Si, Cd_Si center, charge 0, spin 1, about C3v symmetry, nucleus: Si with 4 Si at 2.33 to 2.36 Å, 4.71 Å from the atom with the most spin, mean of 3 alike by PBEsol on HSE06 geometries (remark: the ground state is unsure; the isotropic part lacks core polarization) -> ²⁹Si a_iso -1.81 MHz, anisotropic HF interaction constant b for ²⁹Si (defined by A∥ = a + 2b) -1.07 MHz
gaseous SrH2, name: strontium dihydride by ωB97M-V//ωB97X-D3(BJ) -> H 1s AO contribution to the ionized MO (vertical ionization) 91 %, fraction of the vertically ionized orbital outside the occupied free-atom shells 7 %, root-mean-square radius of the orbital emptied on vertical ionisation 2.2 Å
ZrCl4 adsorbed on Ge(100)-(2×1), with one Cl on each dimer atom, coverage 0.78 per nm², intact by ωB97M-V//r2SCAN+rVV10 (remark: not checked against measurements) -> E_ads (negative for stable adsorption) -0.61 eV
Si-substituted beta-Ga2O3 (C2/m, Ga-site fraction 2.5%, dopant concentration 9.5×10²⁰ cm⁻³), uncharged dopants in a regular array, each next to 4 oxygen atoms, r2SCAN lattice as before doping, SOC ignored by HSE06 on r2SCAN geometries (remark: not checked against measurements) -> εF − εc for the undoped host with a jellium background at matched electron concentration 1.071 eV
the gas-phase dissociative ionization e⁻ + SiOI → SiO + I⁺ + 2 e⁻ by CCSD(T)//ωB97X-D3(BJ) (remark: not checked against measurements) -> reaction threshold energy from thermochemistry at 0 K 10.68 eV
bare ruthenium(0001), reaction Hf(NEtMe)4 → Hf(NEtMe)3* + NEtMe* (Hf(NEtMe)4 = tetrakis(ethylmethylamido)hafnium) at a full inhibitor layer of pyridine (bound by pyridine → pyridine*; 2.5 per nm²), 1.57 nm² of surface per supercell by r2SCAN+rVV10 (remark: not checked against measurements; the inhibitors move aside, over an unknown barrier) -> reaction energy with the products still adsorbed, referenced to the separated reactants -0.83 eV
bare W(110), reaction Hf(NMe2)4 → C8H23HfN4* + H* (by C-H scission; Hf(NMe2)4 = tetrakis(dimethylamido)hafnium) at a full inhibitor layer of ethanethiol (bound by EtSH → C2H5S* + ½ H2; 6.1 per nm²), less one molecule per cell,, 1.48 nm² cell, gas at 10 Pa by transition-state theory on r2SCAN+rVV10 (remark: not checked against measurements; the inhibitors move aside, over an unknown barrier; with estimated vibrations) -> Arrhenius activation energy at 250 °C, relative to the adsorbed state 0.79 eV, log10 A (s⁻¹), reaction from the adsorbed state, 250 °C 8.5, log10 of the rate constant from the adsorbed state in s⁻¹ at 250 °C 0.9, log10 of the reverse rate constant in s⁻¹ at 250 °C 2.1, log10 of the reaction probability at 250 °C -12.6
missing O atom with H added, near the boundary of amorphous Al2O3 on amorphous InGaZnO4, 2.0 Å into the a-Al2O3 from interface 1 by r²SCAN (remark: one site in one model; a lower structure may be missing; the passivant doesn't stay bonded at the defect; binding against interstitial H probably comes from the glass's unlike sites, not an attraction; includes a wider rearrangement of the stack; its depth differs with its charge; not checked against measurements) -> energy to release H to an interstitial site 5.2 Å into amorphous Al2O3, Fermi level at mid-gap of amorphous InGaZnO4 1.56 eV